{"formula": "In2O3 (cubic, Ia-3) with 6.25% P occupancy of the In sublattice (1.9×10²¹ cm⁻³)", "case": "r2SCAN cell dimensions of the dopant-free crystal, periodic neutral dopants on 6-coordinate sites with O ligands, local point group 2, spin-orbit effects excluded", "xc": "r²SCAN", "remark": "not checked against measurements; the host is distorted throughout the cell", "theoretical average energy of the dopant-induced band in the gap above E_v [eV]": 0.28, "theoretical onset of the in-gap impurity band (VBM set to zero) [eV]": 0.05, "theoretical in-gap impurity band maximum above the valence band edge [eV]": 0.55, "in-gap impurity band filling [%]": 100, "P character of the in-gap impurity band [%]": 0.0, "total projected weight of the in-gap impurity states on P's neighbors [%]": 44}